DFT results

Within PET-OMAD-S (machine-learned potential), AgAuCuSn (No. 156) is found to have a minimum optical phonon frequency ω_min at the Γ point (imaginary modes negative) of 96.33 cm^-1.
Within PET-OMat-S (machine-learned potential), ordered Ga0.5Al1.5S3 (No. 146) (-0.8% (0001) biaxial strain) is found to have an energy relative to the unstrained structure of 1.434 meV atom⁻¹ and a half-trace of the in-plane stress tensor (compression negative) of -1.617 GPa.